formula  system  theory  remark  result
gaseous InMe2Cl  name: chlorodimethylindium  binary-encounter-Bethe (BEB) theory on G0W0 levels//ωB97X-D3(BJ)  not checked against measurements  total ionization cross section at an incident electron energy of 10 eV 0.0139 Å²; total ionization cross section at an incident electron energy of 12 eV 0.678 Å²; total ionization cross section at an incident electron energy of 15 eV 2.39 Å²; total ionization cross section at an incident electron energy of 20 eV 5.78 Å²; total ionization cross section at an incident electron energy of 30 eV 10.2 Å²; total ionization cross section at an incident electron energy of 50 eV 13.8 Å²
amorphous In-Ga-Zn-O (In:Ga:Zn = 4:1:1)  O atom (bonded to 2 In and 1 Ga; 2.85 Å from the defect) at an O vacancy with one H 4.0 Å away (charge -1; as H on metal; the missing O was bonded to 4 In; the metals nearest to the vacant site are In at 1.7 Å, In at 1.9 Å, In at 2.0 Å, Zn at 3.7 Å and Ga at 3.8 Å)  HSE06 on r2SCAN geometries  such values missed their lab check; a learned potential made the glass; metals trap two of the electrons, and in HSE06 such forms are almost never as stable as charge +1  ¹⁷O NMR quadrupolar coupling parameter C_Q 6.06 MHz